Formula  Space group  Theory  N(E_F) with SOC [per eV per atom]
SbAs2Se6  C2/c  r2SCAN+rVV10  0.28